Calculated properties

- LaScO3 in P3m1, #156: LDA lattice parameter a 3.656 angstrom, lattice constant c 5.685 angstrom, density 5.850 g/cm3, mean nearest-neighbor separation 2.165 angstrom; vs expt.: LaScO3 (perovskite, Pnma): density = 5.786 g/cm³ (from unit-cell volume)
- ZnSn3O4 in P4mm, #99: rVV10 (remark: doubtful) hole eff. mass (directional harmonic avg.) 0.913 m₀
- MgScGe2 in Amm2, #38, ε_biax = +1.6% in the (001) plane: GGA-PBEsol lattice parameter a 3.806 angstrom, lattice constant b 4.105 angstrom, lattice constant c 9.904 angstrom, density 4.603 g/cm3, mean nearest-neighbor separation 2.669 angstrom, shortest Sc–neighbor distance in the first coordination shell 2.762 angstrom
- ordered SnSe0.5Te0.5 in R-3m, #166: SevenNet-l3i5 (machine-learned potential) E_f -0.36 eV/atom
- ordered Ge0.2Si0.8C in R3m, #160: GGA-PBE calculated minimum direct band gap 3.399 eV
- MoNb3S4Se4 in P3m1, #156: r²SCAN (remark: doubtful) near-Fermi-level density of states (DOS, window half-width ≈ 0.4 eV) 0.526 states/eV per atom
- Ga2B3N3P2 in Cm, #8, P = 15 GPa: GGA-PBE hole eff. mass (directional harmonic avg.) 0.377 m₀
- MnFe2Pt in P-6m2, #187: GGA-PBE (remark: doubtful) magnetic moment per atom 0.66 μB per atom